Cu2HfSi2(100) surface (space group I4/mmm), film 5.5 angstroms in thickness | PBEsol | WF 4.66 eV
Ca3Ba3AsP5 (space group R3) | MACE-MPA-0 (machine-learned potential) | G_H 26.27 GPa | E_VRH 65.98 GPa | ω_max(Γ) of the simulation cell 293.6 cm⁻¹ | energy relative to the composition-weighted average of BaCaAs2 and BaCaP2 in their P-6m2 forms 5.564 meV/atom | polycrystalline Poisson's ratio ν (Hill average) 0.256 | isotropic aggregate V_P 4.703 km s⁻¹
SrAu2Cu (space group R-3m), (10-10) surface, 10.2 Å film | HISS | calculated band gap E_g 0.00 eV
cinnabar mercury telluride, Hg-site Sn (Sn_Hg), 1/12 substitution | HSE06 | calculated maximum bandgap in the neighbourhood of the Fermi energy 1.047 eV | calculated HOMO-LUMO gap 1.047 eV [experiment: undoped HgTe (phase not stated): band gap 0.0 eV (zero-gap material)]
Ti4Mo3 (space group Cm), (010) surface, 7.9 Å film | LDA | WF 3.12 eV
NbHf2Te6, 2D form | PBEsol | average DOS within approximately ±0.4 eV of the Fermi level 0.493 states/eV per atom
Cu4Ni4Pt(110) surface (space group I4/mmm), film 10.7 angstroms in thickness | rVV10 (remark: doubtful) | WF 5.16 eV
Sr4Sb2O (space group I4mm) | MACE-MPA-0 (machine-learned potential) (remark: doubtful) | G_H 26.60 GPa | E_VRH 65.65 GPa | elastic tensor component C11 81.10 GPa | elastic tensor component C12 19.91 GPa | elastic tensor component C13 22.48 GPa | elastic tensor component C33 78.50 GPa
Sr6N2OF3 (space group C2/m), neutral F vacancy (V_F) (site 1 of 2), simulation box of 36 atoms | PBEsol | average DOS within approximately ±0.4 eV of the Fermi level 0.246 states/eV per atom
Pt5Cr(110) surface (space group P4/mmm), film 3.8 angstroms in thickness | MS1 (remark: doubtful) | WF 5.62 eV
PdSnSe4 (space group P2/m) | HSE06+D3(BJ) | average DOS within approximately ±0.2 eV of the Fermi level 0.065 states/eV per atom
AuNi2Pt3(110) surface (space group P4/mmm), film 5.8 angstroms in thickness | v2-sregTM (remark: doubtful) | WF 5.38 eV
D022 tantalum trialuminide, Ta-site Pb (Pb_Ta), 1/9 substitution | r2SCAN | average DOS within approximately ±0.4 eV of the Fermi level 0.265 states/eV per atom
silver tricyanomethanide (AgC4N3) (space group Ima2), Ag-site In (In_Ag), 1/4 substitution | LC-ωPBE | calculated maximum bandgap in the neighbourhood of the Fermi energy 8.679 eV | calculated HOMO-LUMO gap 8.679 eV
InGa4As4Sb (space group Cm), neutral As vacancy (site 4 of 4), 30-atom cell, from the pure elements | LDA | formation energy 3.24 eV
Sc5CSe4 (space group I4/m) | BEEF-vdW | average DOS within approximately ±0.4 eV of the Fermi level 0.493 states/eV per atom
Ni2FeGeO6 (space group R3), Ge-site Si (Si_Ge), 1/4 substitution | PBEsol | average DOS within approximately ±0.4 eV of the Fermi level 0.392 states/eV per atom | spin polarization near E_F -39.64 % | net spin magnetisation per cell 24 μ_B | largest single-site spin moment (m_max) 3.691 μ_B
Mg4Ta3TiN8 (space group R-3m), neutral Mg vacancy (site 1 of 2), 32-atom cell | SCAN+rVV10 | average DOS within approximately ±0.4 eV of the Fermi level 0.231 states/eV per atom
Ru3Ni5 (space group Amm2) | LDA | calculated band gap E_g 0.00 eV
Nb3Ca2SrO9 (space group P-3m1) | MACE-MPA-0 (machine-learned potential) | ω_max(Γ) of the simulation cell 659.0 cm⁻¹
manganese aluminum (MnAl) (space group Pm-3m), (110)-oriented surface, film 14.4 angstroms in thickness | r2SCAN | average DOS within approximately ±0.2 eV of the Fermi level 0.472 states/eV per atom | spin polarization near E_F -40.20 % | largest single-site spin moment (m_max) 3.908 μ_B
AlTa3, slab model of the (010) surface, film thickness ~10 Å, plane indexed on the ordered lattice | r2SCAN | calculated band gap E_g 0.00 eV
La2Ir2Ni (space group C2/m), neutral Ir vacancy, 30-atom cell | HSE06 | average DOS within approximately ±0.4 eV of the Fermi level 0.449 states/eV per atom
InPd3 (space group Pm-3m), In-site Sr (Sr_In), 1/8 substitution | HSE06 | average DOS within approximately ±0.4 eV of the Fermi level 0.517 states/eV per atom
Sr6TiMnSn2O14 (space group Amm2) | r2SCAN | harmonic mean of the directional hole effective masses 1.490 m0 | largest single-site spin moment (m_max) 2.603 μ_B
CaLa3Pt8 (space group R3m), neutral Pt vacancy (site 2 of 4), 48-atom cell, from the pure elements | TM (remark: doubtful: it includes the strain energy of another functional's geometry) | formation energy 2.82 eV
GaLiSi2O6(001) surface (space group C2/c), film 7.4 angstroms in thickness | HISS (remark: doubtful: it includes the strain energy of another functional's geometry) | surface energy 1.57 J m-2
Bi2Si3O9 (space group P63/m), Bi-site Rh (Rh_Bi), 1/4 substitution | HSE06 | lattice constant a 6.683 Å | unit cell dimension c 9.658 Å | average distance from the impurity site to the 3 nearest atoms 1.932 Å | atomic volume change ΔΩ/Ω_0 -4.975 %
ThNiSi (space group I41md), (110) surface, 10.0 Å film | MS-PBEl | WF 3.39 eV
Al2Zn2Pd3 (space group R-3m) | PBEsol | E_form -0.64 eV per atom
ZnCdSiGeAs4 (space group I-4) | r2SCAN | harmonic mean of the directional hole effective masses 0.143 m0 | G_H 38.31 GPa | E_VRH 96.84 GPa | elastic tensor component C11 105.3 GPa | elastic tensor component C12 49.02 GPa | elastic tensor component C13 52.10 GPa
Ir3Fe (space group Pm-3m), Ir-site Pt (Pt_Ir), 16.7% Pt doping | PBEsol (remark: doubtful) | average DOS within approximately ±0.4 eV of the Fermi level 1.146 states/eV per atom | largest single-site spin moment (m_max) 2.770 μ_B